Simulation summary

At the RPBE level, FeB-type YNi shows a formation energy from the elements of -0.44 eV per atom.

According to rVV10, As2 Na2 O1 Ti2 (space group I4/mmm) has an a of 4.085 angstrom and a cell parameter along the c axis of 15.308 angstrom. Experiment gives As2 Na2 O1 Ti2 (I4/mmm) a = 4.07, c = 15.288 Å (anti-K2NiF4 type).